Computed values

ZnCaP [C2/m, #12], (001) slab, slab thickness = 6.3 Å / HSE06 / conduction band minimum below the vacuum level 1.8 eV
K₂FrAs [Fm3̄m, #225], (110) slab, slab thickness = 8.8 Å / r²SCAN / conduction band minimum below the vacuum level 2.3 eV
TiGeTe4, neutral Te-on-Ti antisite in a sheet, 36-atom cell / r2SCAN+D3(BJ) (remark: doubtful) / conduction band minimum below the vacuum level 4.1 eV
SnTi₂O₆ [P3̄1m, #162], (101̄1) slab, slab thickness = 12.4 Å / LDA / conduction band minimum below the vacuum level 5.4 eV